Computed values

In4NAs3 (space group Pmm2) by vdW-DF-cx => formation energy from the elements -0.09 eV atom⁻¹
BaMg2SbBi (space group P3m1) by PBEsol+D3(BJ) => cell volume per atom 31.0 Å^3/atom